First-principles data

C1 Mn2 Zn1 [P63/mmc, hexagonal], (10-10) surface, 7.3 Å slab; HSE06; work function 3.61 eV
Hg1 La4 Mg2 Sn1 [Pmmm, orthorhombic]; LDA; theoretical band gap 0.00 eV
N4 Ta1 Ti4 [I4/m, tetragonal], Va_Ta^{0} defect, 36-atom cell, chemical potentials of the pure elements; LDA (remark: doubtful: it includes the strain energy of another functional's geometry); formation energy 2.65 eV
O2 Se6 Si1 Sn3 [C222, orthorhombic]; MACE-MPA-0 (machine-learned potential); volume 22.2 Å³/atom
BiNbO4 [C2/c], (010) surface, 11.2 Å film; PBEsol; ionization potential 7.34 eV
Cd3Zn4Te7 [P1]; DD-r2SCANH; theoretical widest gap near the Fermi level 2.002 eV; theoretical gap between filled and empty levels 2.002 eV
Ca2 O4 Zr1 [Pbam, orthorhombic], (100) surface, 8.5 Å slab; HISS; ionization potential 7.15 eV
Ge2 In1 Pd7 [Fmmm, orthorhombic], Sb_Ge defect, substitution level 1/6; vdW-DF; density of states within about 0.4 eV of the Fermi level 0.338 states/eV per atom
Au2 Sn3 [R-3c, rhombohedral]; r2SCAN-L (remark: doubtful: it includes the strain energy of another functional's geometry); formation energy -0.02 eV/atom
Mg2 N1 Sn1 Y1 [P4/mmm, tetragonal], Mg_Sn^{0} defect, 30-atom cell, chemical potentials of the pure elements; PBEsol; formation energy 2.20 eV
ullmannite-type IrBiTe, (001) surface, 9.8 Å slab; PBEsol; surface energy 0.97 J/m2
N1 O2 Sr1 Ta1 [Pmc21, orthorhombic]; PBEsol; formation energy -2.52 eV/atom
IrAu2Zn5 [C2/m]; LDA; density of states within about 0.4 eV of the Fermi level 0.285 states/eV per atom
Co1 Cu1 [P3m1, trigonal], Ni_Co defect (site 5 of 7), doped with 14.3% nickel; PBEsol; density of states within about 0.4 eV of the Fermi level 0.788 states/eV per atom; spin polarisation near the Fermi level -52.25 %; net spin moment of the cell 10.13 μB; largest spin moment on one atom 1.655 μB
Pd14ZnAs [Amm2], Rh substituting for Pd (site 1 of 7), 1 in 28; HSE06; density of states within about 0.4 eV of the Fermi level 0.696 states/eV per atom
Ag1 Au8 Pd2, (110) film, ca. 8 Å thick, in the ordered crystal's own setting, outermost Au sites occupied by Cu; PBEsol; mean distance to the nearest neighbour 2.680 Å; height between the outermost atoms 6.590 Å; distance from a replaced site to the nearest atom of the rest of the film 2.519 Å